Simulation summary

Calculations on the gas-phase reaction Al(C2H5)2I → Al(C2H5)2 + I with a collision-limit estimate on ωB97M-V//PBE0-D3(BJ) with Lindemann falloff (remark: not checked against measurements) yield a log10 of the upper-bound rate coefficient in s⁻¹ (300 °C, 100 Pa N2 buffer gas) of -16.5.

Calculations on a free-standing α-Al2O3(01-12) slab (corundum, R-3c) with 7 cation layers (orientation given in the axes of a 4.8 × 4.8 × 13.0 Å cell, both faces clean) with LDA on r²SCAN+rVV10 geometries (remark: not checked against measurements) yield a surface energy γ (mean of both faces) of 2.5 J m-2, an energy relative to the bulk α (corundum, R-3c) phase of 533.8 meV per cation and a size of the vacuum-level shift from one face to the other of 1.77 eV.

With transition-state theory on r²SCAN+rVV10, we obtain for MoCl5 adsorbed on bare Ir(111) surface (1.02 nm² supercell, gas pressure 10 Pa) a common logarithm of the fraction of sites occupied by the intact molecule at equilibrium at 250 °C, disregarding reactions of 0.0.

With PBE0-D3(BJ)//ωB97X-D3(BJ), we obtain for the dissociative attachment process e + GaFCl2 → Cl⁻ + GaFCl in the gas phase (remark: not checked against measurements) a thermodynamic threshold (T = 0 K) of 0.53 eV.

With DFT (PBEsol), we obtain for a V_N in an a-ZrO2 stack with TiN(001) electrodes on both sides and 5.2 excess O/nm² (4.3 Å deep in the electrode from interface 1, site with 6 Ti nearest neighbours, areal density 8.6×10¹³ cm⁻²) (remark: one site in one model; not checked against measurements) a formation energy with the electron reservoir at the electrode Fermi level and N2 molecules as the atomic reservoir of 2.95 eV.

Calculations on the fifth intermediate in the aqueous cleavage of the Si-N bond of SiF3-N(SiH3)2 (a cluster model of silicon nitride) by water (helped by HF) (3 further explicit waters, etchant at 1 mol/L, associative path; at this point: adduct) with B3LYP-D4/C-PCM yield a Si-N bond distance (bond to the leaving group) of 1.999 Å, a new Si–O bond length of 1.635 Å and an angle subtended at the central atom by the added group and the leaving group of 88 °.

With r2SCAN meta-GGA, we obtain for an N vacancy near the interface of Si3N4 on the polar faces of GaN (3.9 Å into the GaN from interface 1, the Ga face, (0001), of GaN against Si3N4, total charge +2, reaction: H in the N vacancy → the vacancy + H on a nearby anion) (remark: one path at one site in one model; a higher saddle may be missing; the products have a lower arrangement; not checked against measurements) a reverse energy barrier of 1.00 eV.

Calculations on B2H6/CoSi2(111), clean surface, Si-Co-Si trilayer termination (molecular adsorption, coverage 0.91 nm⁻²) with vdW-DF2 (remark: not checked against measurements; at best metastable, as a reacted form is lower in r2SCAN+rVV10) yield an adsorption energy, defined as E(adsorbate/surface) − E(surface) − E(free adsorbate) of -0.23 eV.

Calculations on the gas-phase reaction GaH2(OH) → GaH(OH) + H with a collision-limit estimate on r²SCAN-D4//PBE0-D3(BJ) (remark: not checked against measurements) yield an upper-bound log10 k(p→∞) at 200 °C, with k in s⁻¹ of -18.5, an upper-bound log10 k(p→∞) at 300 °C, with k in s⁻¹ of -12.4 and an upper-bound log10 k(p→∞) at 400 °C, with k in s⁻¹ of -8.0.

Calculations on a Si vacancy near the interface of SiO2 on Si(001) (model 3) (0.6 Å into the Si from interface 2, at a site bonded to 2 O + 2 Si) with HISS (remark: one site in one model; includes a wider rearrangement of the stack; not converged with the cell's size; the same calculation in HSE06 missed its lab check) yield an energy of the +1/0 charge transition level above the valence-band maximum of silicon of 0.43 eV.

Calculations on a rhodium interstitial defect (Rh_i) in diamond cubic Si in Fd-3m, no. 227 (lowest formation energy configuration for each q) with HSE06 hybrid DFT (remark: a charge isn't stable at this strain) yield a defect level (+1/0) above E_v with -2% biaxial strain in the (001) plane, in the energetically preferred orientation of -0.026 eV and a defect level (+1/0) above E_v with +2% biaxial strain in the (001) plane, in the energetically preferred orientation of -0.032 eV.

With RPBE on r²SCAN geometries, we obtain for substitutional lithium on the ruthenium site (Li_Ru) in AlRu in Pm-3m, no. 221 (Δμ_i ≤ 0 and vacancy E_f ≥ 0 as the only bounds on the rich limits, no limits from other compounds) (remark: not checked against measurements) a defect formation energy of dissolved Li, Ru-rich chemical potentials, bulk Li reference of 0.51 eV and a defect formation energy of dissolved Li, Al-rich chemical potentials, bulk Li reference of -0.75 eV.

Calculations on an O atom (bonded to 2 In and 1 Ga; 2.74 Å from the defect) at an O vacancy holding one H (charge +1; as H on metal; the missing O was bonded to 1 In and 2 Ga; nearest metals Ga at 2.1 Å, Ga at 2.5 Å, In at 3.1 Å, Ga at 3.2 Å and Ga at 3.6 Å) in amorphous indium-gallium oxide (2:1 In:Ga) with HSE06 on r²SCAN geometries (remark: such values missed their lab check; a learned potential made the glass) yield a ¹⁷O C_Q of 5.98 MHz.

Calculations on charge-compensated Y/Ti co-doped polar orthorhombic ZrO2 (Pca2_1) with Y on 12.5% and Ti on 6.25% of cation sites and vacancies on 3.12% of O sites (cell and ions relaxed to zero stress, single Zr26Y4Ti2O62 SQS cell) with HSE06 hybrid DFT (remark: not checked against measurements; the polar phase is strongly distorted) yield a calculated E_g (counting any defect levels) of 4.7 eV.

With DD-PBE0 on HSE06 geometries, we obtain for substitutional manganese on the hafnium site (Mn_Hf) in monoclinic HfO2 in P2_1/c, no. 14 (charge -2, spin 5/2, about C1 symmetry, nucleus: Hf with 7 O at 1.96 to 2.28 Å, 3.83 Å from the atom with the most spin) (remark: hardly checked against measurements for such a metal; the isotropic part lacks core polarization) an isotropic hyperfine coupling constant of ¹⁷⁷Hf of 2.27 MHz and a ¹⁷⁷Hf anisotropic hyperfine parameter b (A∥ = a + 2b) of 0.11 MHz.

With r²SCAN-D4//ωB97X-D3(BJ), we obtain for the gas-phase dissociation Si(vinyl)F3 → Si(vinyl)F2 + F (remark: not checked against measurements) a dissociation energy at 0 K of 6.84 eV.

Calculations on Lu-doped layered hexagonal AlN (16.7% of cation sites, layers held flat) (cell and ions relaxed to zero stress, single Al40Lu8N48 SQS cell) with r²SCAN+rVV10 yield an effective coordination number of aluminum of 4.4, a mean Al bond length of 1.962 Å, an effective coordination number of lutetium of 4.9, a mean Lu bond length of 2.167 Å, an effective coordination number of nitrogen of 4.3 and a mean N bond length of 1.984 Å.

With ωB97X-D3(BJ), we obtain for gaseous SnMe3(Me-amd)⁺ (doublet, cation of: (N,N'-dimethylacetamidinato)trimethyltin) a Hirshfeld spin population on the N,N'-dimethylacetamidinato ligand of 0.98.

Calculations on the reaction 1/2 H2(g) → H(surface) on initially bare Al(111), after adsorbing 14.5 H per nm² (0.83 nm² cell) with RPBE//r²SCAN+rVV10 (remark: r2SCAN+rVV10 missed its lab check; a rebuilt layer, which a real surface needn't reach) yield a mean reaction energy between zero coverage and this coverage of 0.19 eV and a mean energy change of the reaction on going from 10.9 nm⁻² to this coverage of 0.14 eV.

Calculations on an isolated Rb⁰–Ta⁰ atom pair (lowest-energy state found, with respect to the isolated atoms) with scalar-relativistic PBE0 (remark: not checked against measurements; lacks spin-orbit coupling, which matters here) yield a two-body interaction energy at 1.8 Å separation of 8.771 eV, a two-body interaction energy at 2 Å separation of 3.967 eV, a two-body interaction energy at 2.2 Å separation of 1.811 eV, a two-body interaction energy at 2.4 Å separation of 0.652 eV, a two-body interaction energy at 2.6 Å separation of -0.047 eV and a two-body interaction energy at 2.8 Å separation of -0.448 eV.

Calculations on SnAgSc in P-62m, no. 189 (r2SCAN-relaxed structure) with LAK yield a v_F (Fermi-surface average) of 3.74 ×10⁵ m/s.

With scalar-relativistic LDA, we obtain for an isolated Rb⁰–Re⁰ atom pair (lowest-energy state found, with respect to the isolated atoms) (remark: not checked against measurements; lacks spin-orbit coupling, which matters here) a two-body interaction energy at 1.8 Å separation of 6.101 eV, a two-body interaction energy at 2 Å separation of 2.306 eV, a two-body interaction energy at 2.2 Å separation of 0.855 eV, a two-body interaction energy at 2.4 Å separation of -0.032 eV, a two-body interaction energy at 2.6 Å separation of -0.515 eV and a two-body interaction energy at 2.8 Å separation of -0.757 eV.

Calculations on the reaction MoH2(Cp)* → MoH(Cp)* + H* on Si-terminated tetragonal MoSi2(112) with harmonic transition-state theory on r²SCAN+rVV10//rev-vdW-DF2 (remark: the same calculation in rev-vdW-DF2 missed its lab check on barriers) yield a log10 of the reverse reaction rate per site in s⁻¹ at unit coverages and 300 °C of 3.2.

With r2SCAN meta-GGA, we obtain for Ge_Ga with added H near the a-Al2O3/a-InGa3Zn2O8 interface (z = 2.1 Å into amorphous InGa3Zn2O8, with z = 0 at interface 1) (remark: one site in one model; includes a wider rearrangement of the stack; not checked against measurements) a reaction energy for defect passivation using H2 molecules as source or sink of atoms, Fermi level at the middle of the amorphous InGa3Zn2O8 band gap (exothermic negative) of -1.29 eV.

Calculations on an ordered monolayer of the phosphonic acid C10H6F17O3P (R-PO(OH)2 → RPO3H* + ½ H2, R = 1H,1H,2H,2H-perfluorodecyl) on bare Ag(111) (3.47 molecules per nm², 1 per cell) with r²SCAN+rVV10 on rev-vdW-DF2 geometries (remark: not checked against measurements) yield a monolayer formation energy per molecule from the uncoated substrate and the vapor (negative values favorable) of -2.20 eV and a substrate work function before coating of 4.56 eV.

With r²SCAN-D4/SMD//B3LYP-D4, we obtain for the aqueous cleavage of the Si-N bond of Si(NHSiH3)3-NH2 (a cluster model of silicon nitride) by water (helped by F⁻) (3 further explicit waters, etchant at 1 mol/L, associative path) (remark: this method missed its lab check; ωB97M-V's Si-N barriers are far below those from measured etch rates) a ΔG‡ at 25 °C (maximum rise in G from the reactants or any prior minimum) of 91.0 kJ mol⁻¹ and a log10 of the Eyring rate constant per bond (s⁻¹) at 25 °C and 1 M etchant of -3.2.

Calculations on substitutional boron on the selenium site (B_Se) in α-As2Se3 (occupying the 4e lattice site, which has 2 arsenic nearest neighbours at 2.41 Å on average, with atoms exchanged with the pure elemental phases) with rev-vdW-DF2 with HSE06 band edges (remark: a lower state may be missing; not checked against measurements) yield a formation energy ΔE_f with the Fermi level at the center of the bandgap of 1.90 eV and a favored charge state for the Fermi level at the gap center of -1 e.

Calculations on the lithium–carbon complex (Li_i–C_Si) in alpha-quartz SiO2 in P3_221, no. 154 (charge +1, C2 symmetry, local vibrational mode: the 2nd highest of 3, in a phonon gap) with r2SCAN meta-GGA (remark: its lab check passed, but had no case like this) yield a harmonic vibrational frequency shift on substituting ¹³C for the defect's ¹²C of -8.0 cm-1.

Calculations on the surface reaction CH3CH2OH_ads → CH3CHOH_ads + H_ads on Mo(110) with 5.3 × 10¹⁴ cm⁻² of preadsorbed Br (simulation cell of 1.12 nm² in the surface plane) with optB88-vdW//rev-vdW-DF2 (remark: the same calculation in rev-vdW-DF2 missed its lab check on clean surfaces' barriers; the layer rearranges into a higher form than its reference, and a lower one may exist; the barrier may be too high, as the path starts above the reactants' lowest state) yield a forward barrier E_a,fwd, referenced to the adsorbed reactant of 0.97 eV and a transition-state energy relative to the separately adsorbed products of 0.78 eV.

With transition-state theory with Eckart tunneling on r²SCAN-D4//ωB97X-D3(BJ), we obtain for the exchange reaction TiI4(g) + Al(N(CH3)2)3(g) → Ti(N(CH3)2)I3(g) + Al(N(CH3)2)2I(g) (remark: not checked against measurements; part of the path wasn't followed, so the barrier may be higher; overstated, as the saddle lies below the reactants) a log10(k_∞/cm³ molecule⁻¹ s⁻¹) at 100 °C of -14.4, a log10(k_∞/cm³ molecule⁻¹ s⁻¹) at 200 °C of -14.6, a log10(k_∞/cm³ molecule⁻¹ s⁻¹) at 300 °C of -14.8 and a log10(k_∞/cm³ molecule⁻¹ s⁻¹) at 400 °C of -14.9.

Calculations on a C atom (in C5H9O2; bonded to 2 O and C) of reacted tBuCOOH (split into C5H9O2 (on Zr) and H (on O)) on hydroxylated monoclinic ZrO2(-111) surface (4.5 bridging OH/nm²) (0.75 nm⁻² coverage) with r²SCAN+rVV10 (remark: other products may be lower) yield a minimum bond distance r_min(C–O) of 1.26 Å, a longest C–O bond length of 1.27 Å, a r(C-C) of 1.52 Å and a vertical distance above the highest heavy atom of the adsorbate-free surface of 1.1 Å.

With LAK on r²SCAN geometries, we obtain for a Ga atom (bonded to 5 O at 1.81 to 2.11 Å) in a-InGaZnO (In:Ga:Zn = 3:1:2) (defect-free, melt-quenched sample 2) (remark: such values missed their lab check; a learned potential made the glass) a C_Q(⁷¹Ga) of -24.6 MHz.